Task: estimate the r2SCAN+rVV10 result for a substitutional boron impurity at the aluminum site in cubic ordered In0.75Al0.25As (space group P-43m, cubic) (ordered alloy).
Answer: Bader charge of the B atom in charge state 0 0.26 e